With r2SCAN+rVV10, we obtain for the reaction C=C + HF → C(F)-CH of one molecule with one C=C bond in amorphous carbon hydrogenated to 36 at.% H (model composition C$_{96}$H$_{54}$) (at one 1.35 Å bond picked as typical, with the attacked C bonded to 3 C, and the double bond's other C to 1 H and 2 C at angles of 120° and 124° to the bond, with the molecule beside it, before it reacts) (remark: the glass is a bond-switching model) a distance from the attacked C to the double bond's other C of 1.35 Å, a d(C–F) between the attacked atom and the F from the molecule of 5.33 Å, a separation of the migrating hydrogen from the molecule-derived fluorine of 0.95 Å and a distance from the double bond's other C to the transferred H of 5.57 Å.